Crystal & System & Theory & Remark & Result \\
\hline
adsorbate-free GaN(10-10) & recoil ejection of Ga from the surface, outward normal impulse on the gallium atom, bound to the surface via 3 nitrogen neighbors and recessed 0.26 Å from the highest atom, 0.99 nm² simulation cell at 0 K & RPBE on r2SCAN geometries & not checked against measurements & frozen-atom removal energy (to take neutral Ga far away with every atom frozen) 7.70 eV \\
Si(110):H (1 H per top Si) + 0.8 HF/nm² & recoil ejection of F from the surface, F recoil perpendicular to and away from the surface, outermost site, 1 F–Si surface bond, cell area 1.25 nm², 0 K & DFT-r2SCAN & this method missed its lab check on differences between elements' cohesive energies & frozen-atom removal energy (to take neutral F far away with every atom frozen) 6.07 eV \\
α-Al2O3(0001) originally bare, then O → 2 Cl substitution at 5.1 per nm² & recoil ejection of AlCl2 from the surface, recoil group: whole AlCl2, direction: outward normal, Al-Cl bonds to surface: 2, depth of group's Al below highest atom: 1.59 Å, cell: 1.37 nm², temperature: 0 K & HSE06 on r2SCAN geometries & not checked against measurements & frozen-atom removal energy (to take neutral AlCl2 far away with every atom frozen) 5.39 eV \\
rearranged form of fluorinated monoclinic HfO2(-111), with F, then modified (O replaced by 2 F: 4.6 per nm²) & recoil ejection of HfF4 from the surface, kick along the outward normal to the group HfF4 as a whole with ligands that it shared with its neighbours, which has 2 Hf-F and 2 F-Hf bonds to the surface and whose Hf lies 1.26 Å below the highest atom, 1.31 nm² cell at 0 K & DFT-r2SCAN & not checked against measurements & frozen-atom removal energy (to take neutral HfF4 far away with every atom frozen) 5.86 eV \\
Si0.5Ge0.5 (100) (2×1) dimer-reconstructed surface, one H per dimer atom, with 3.3 extra O/nm² & recoil ejection of SiHO from the surface, Si at z_top − 1.36 Å (z_top = highest atom), SiHO kicked as one unit along the outward normal with its shared ligands, bonded to the surface via 1 Si-Ge, 1 Si-O and 1 O-Si, A = 1.22 nm², T = 0 K & DFT-r2SCAN & not checked against measurements & frozen-atom removal energy (to take neutral SiHO far away with every atom frozen) 9.68 eV \\
clean Ge(100)-p(2×2) buckled-dimer surface after addition of 0.8 O atoms per nm² & recoil ejection of O from the surface, 1.28 nm² slab at 0 K, outermost O launched along the outward normal, 2 bonds to substrate Ge & r2SCAN+rVV10 on r2SCAN geometries & the same calculation in r2SCAN missed its lab check on differences between elements' cohesive energies & frozen-atom removal energy (to take neutral O far away with every atom frozen) 6.18 eV \\
monolayer of MoS2, then modified (S replaced by 2 O: 5.7 per nm²) & recoil ejection of SO2 from the surface, recoil group: whole SO2, direction: outward normal, S-O bonds to surface: 2, depth of group's S below highest atom: 0.71 Å, cell: 1.40 nm², temperature: 0 K & DFT-r2SCAN & not checked against measurements & frozen-atom removal energy (to take neutral SO2 far away with every atom frozen) 4.01 eV \\
aluminum (111) (clean starting surface, added oxygen coverage 14.5 nm⁻²) & recoil ejection of O from the surface, 0.83 nm² slab at 0 K, outermost O launched along the outward normal, 3 bonds to substrate Al & PBEsol on r2SCAN geometries & the same calculation in r2SCAN missed its lab check on differences between elements' cohesive energies & frozen-atom removal energy (to take neutral O far away with every atom frozen) 8.88 eV \\
molybdenum (110) (clean starting surface, added chlorine coverage 7.2 nm⁻²) & recoil ejection of MoCl2 from the surface, kick along the outward normal to the group MoCl2 as a whole with ligands that it shared with its neighbours, which has 10 Mo-Mo and 4 Cl-Mo bonds to the surface and whose Mo lies 1.90 Å below the highest atom, 0.84 nm² cell at 0 K & DFT-r2SCAN & this method missed its lab check on differences between elements' cohesive energies & frozen-atom removal energy (to take neutral MoCl2 far away with every atom frozen) 10.29 eV \\
β-Si3N4(0001) with 6.0 NH2 and 6.0 NH per nm², then modified (NH2 replaced by F: 0.7 per nm²) & recoil ejection of SiF from the surface, recoil group: whole SiF, direction: outward normal, Si-N bonds to surface: 3, depth of group's Si below highest atom: 2.32 Å, cell: 1.50 nm², temperature: 0 K & HSE06 on r2SCAN geometries & not checked against measurements & frozen-atom removal energy (to take neutral SiF far away with every atom frozen) 13.31 eV \\
pristine TiN(100) after an uptake of 5.6 H atoms nm⁻² & recoil ejection of NH2 from the surface, recoil group: whole NH2, direction: outward normal, N-Ti bonds to surface: 2, depth of group's N below highest atom: 0.71 Å, cell: 0.71 nm², temperature: 0 K & RPBE on r2SCAN geometries & not checked against measurements & frozen-atom removal energy (to take neutral NH2 far away with every atom frozen) 3.51 eV \\
rearranged form of amorphous InGaZnO4 with OH & recoil ejection of Ga from the surface, kick along the outward normal to the Ga atom, which has 4 Ga-O bonds to the surface and lies 1.74 Å below the highest atom, 1.16 nm² cell at 0 K & r2SCAN+rVV10 on r2SCAN geometries & not checked against measurements; a learned potential made the glass & frozen-atom removal energy (to take neutral Ga far away with every atom frozen) 11.73 eV \\
bare (10-10) surface of wurtzite ZnO & recoil ejection of Zn from the surface, outward normal impulse on the zinc atom, bound to the surface via 3 oxygen neighbors and recessed 0.34 Å from the highest atom, 1.34 nm² simulation cell at 0 K & DFT-r2SCAN & not checked against measurements & frozen-atom removal energy (to take neutral Zn far away with every atom frozen) 6.45 eV \\
fluorinated bixbyite In2O3(111), with 10.1 F per nm² & recoil ejection of F from the surface, F recoil perpendicular to and away from the surface, outermost site, 1 F–In surface bond, cell area 1.78 nm², 0 K & PBEsol on r2SCAN geometries & not checked against measurements & frozen-atom removal energy (to take neutral F far away with every atom frozen) 4.19 eV \\
AlN(10-10) with NH2 on all top-layer Al sites and H on all top-layer N sites, one per site & recoil ejection of NH from the surface, recoil group: whole NH, direction: outward normal, N-Al bonds to surface: 3, depth of group's N below highest atom: 2.61 Å, cell: 0.93 nm², temperature: 0 K & DFT-r2SCAN & not checked against measurements & frozen-atom removal energy (to take neutral NH far away with every atom frozen) 7.90 eV \\
copper (111) (clean starting surface, added hydrogen coverage 13.7 nm⁻²) & recoil ejection of H from the surface, 0.66 nm² slab at 0 K, outermost H launched along the outward normal, 3 bonds to substrate Cu & r2SCAN+rVV10 on r2SCAN geometries & the same calculation in r2SCAN missed its lab check on differences between elements' cohesive energies & frozen-atom removal energy (to take neutral H far away with every atom frozen) 2.72 eV \\